Calculated properties

1. ZrY₂CaO₆ (space group R3, rhombohedral), La at the Y position (site 2 of 2), 1 of 8 replaced: HSE06 hybrid DFT computed widest gap near the Fermi level 6.145 eV, computed gap between filled and empty levels 6.145 eV
2. KNa2NiO2 (space group I4/mmm), neutral Na vacancy, 30-atom cell: DFT-LDA density of states within about 0.4 eV of the Fermi level 0.461 states/eV per atom, spin polarisation near the Fermi level -97.01 %, net spin moment of the cell 6 μB, largest spin moment on one atom 0.842 μB
3. Ru₂MoZr₃Si₃ (space group Cm, monoclinic), Ta at the Zr position (site 1 of 2), 1 of 9 replaced: HSE06 hybrid DFT substitution energy 0.8 eV
4. SnV2S6 (space group C2/m): r2SCAN+D3(BJ) formation energy -0.9 eV/atom
5. Ti2Ni2Al (space group P4/mbm), (100) surface, 13.4 Å film: HSE12s density of states within about 0.2 eV of the Fermi level 0.616 states/eV per atom
6. ScRbTe₂ (space group R3̄m, rhombohedral), (112̄0) slab, t_film = 4.3 Å: DFT (PBEsol) ionization potential 4.9 eV
7. Nb₄Sr₃O₁₂ (space group Im3̄, cubic): r2SCAN meta-GGA density of states within about 0.4 eV of the Fermi level 0.175 states/eV per atom
8. H₄MnPO₅F (space group P1̄, triclinic), neutral vacant H site (site 4 of 4), supercell of 24 atoms: r2SCAN meta-GGA net spin moment of the cell 9 μB, largest spin moment on one atom 4.398 μB